Computed values

Calculations on a surface Hf atom (bonded to 7 O, and to N of the adsorbate; 1.9 Å below the adsorbate-free surface's top heavy atom) beside reacted W(NtBu)2(NMe2)2 (turned into C12H31N4OW (with OH from the slab, on Hf and O)) on OH-terminated m-HfO₂(-111) (terminal OH: 2.3 nm⁻², bridging OH: 2.3 nm⁻²) (adsorption density 0.57 nm⁻²) with PBEsol ΔSCF on r2SCAN+rVV10 geometries (remark: its lab check passed, but had no case like this; its calibration, in a metal, may not carry over; other products may be lower; less sure for a transition metal in a compound) yield an EB(Hf 4f7/2) (adsorbate-free surface E_vac = 0, calibrated to one experimental line) of 21.09 eV.